[OFR2] monoclinic Ta3NbC5 [Cm]: N(E) within ~0.2 eV of EF = 0.377 states/eV per atom